Simulation summary

the aqueous species Co(NH2OH)3(H2O)3²⁺ (octahedral, quartet, ligand bound by 1 O on N and 2 amine N, protonated at O on N ×2 and amine N; ligand, in any protonation state: hydroxylamine) was studied in B3LYP-D4/C-PCM with no outer waters, where its oxygen–hydrogen bond length for the most positive hydrogen equals 0.971 Å, its ZPE equals 536.0 kJ/mol and its CN_Co equals 6.

Within B3LYP-D4/C-PCM with no outer waters, aqueous [Hf(C2H3NO2)(OH)4]²⁻ (distorted octahedral, singlet, ligand bound by 1 O on N and 1 carbonyl O; ligand, in any protonation state: acetohydroxamate) is found to have an oxygen–hydrogen bond length for the most positive hydrogen of 0.967 Å, a ZPE of 268.8 kJ/mol and a CN_Hf of 6.

Within B3LYP-D4/C-PCM with no outer waters, [Fe(C6H5N3)2(H2O)4]3+ (solvent: water) (octahedral, sextet, ligand bound by 2 ring N, protonated at ring N ×2; ligand, in any protonation state: benzotriazole) is found to have an oxygen–hydrogen bond length for the most positive hydrogen of 0.974 Å, a ZPE of 830.6 kJ/mol and a CN_Fe of 6.

aqueous [Ce(C10H12N2O8)(OH)]²⁻ (roughly pentagonal bipyramidal, doublet, ligand bound by 2 amine N and 4 carboxyl O; ligand, in any protonation state: ethylenediaminetetraacetate) was studied in B3LYP-D4/C-PCM with no outer waters, where its oxygen–hydrogen bond length for the most positive hydrogen equals 0.966 Å, its ZPE equals 645.3 kJ/mol and its CN_Ce equals 7.